N on Si's site with added H near the interface of nitrided SiO2 on Si(001), 2.6 angstroms inside the silicon from interface 1 | hybrid DFT (HSE06) (remark: one site in one model; this method missed its lab check) | isotropic Si-29 hyperfine coupling of the atom with the most spin (charge state -1) -440.5 MHz
V_C near the nitrided SiO₂/4H-SiC interface on the polar faces, 5.8 Å into the 4H-SiC from interface 2, the C face, (000-1), of 4H-SiC against nitrided SiO2, at a site bonded to 4 Si | hybrid DFT (HSE06) (remark: one site in one model; this method missed its lab check) | isotropic Si-29 hyperfine coupling of the atom with the most spin (charge state +1) -169.1 MHz